DFT results

CsLiHgSe2 (I-4m2), Co substituting for Li, 1 in 5 by r2SCAN+rVV10 (remark: doubtful: the moment doesn't fit the electron count, so bands are partly filled on this k-mesh) => total magnetization of the cell 2.493 μB, largest local magnetic moment (spin contribution) 2.225 μB
ε-Cu3Sn (Pmmn), (001) surface, 14.3 Å film by vdW-DF2 => WF 4.72 eV
CoRhTi4 (P4/mmm) by GGA-PBEsol => density of states within about 0.2 eV of the Fermi energy 0.675 states/eV per atom, spin polarization ratio near the Fermi energy 2.72 %, shear modulus (VRH average) 79.49 GPa, aggregate Young's modulus Y (VRH) 206.0 GPa, elastic stiffness constant C11 283.8 GPa, elastic stiffness constant C12 111.8 GPa
SnHfS3Se (Imm2) by r²SCAN => average volume per atom 24.5 Å^3/atom
(110)-oriented Ni4Pt surface (I4/m), 8.0 Å film by GGA-PBEsol => WF 4.52 eV
CoMg2In2 (P4/mmm) by HSE => density of states within about 0.4 eV of the Fermi energy 0.369 states/eV per atom, largest normal-mode wavenumber at the simulation cell's Brillouin-zone center 386.0 1/cm
AgCuNa4Cl6 (Cmmm) by GGA-PBEsol => formation enthalpy -1.32 eV/atom
(110)-oriented Rh4Mo surface (I4/m), 12.8 Å film by optB86b-vdW => calculated band gap E_g 0.00 eV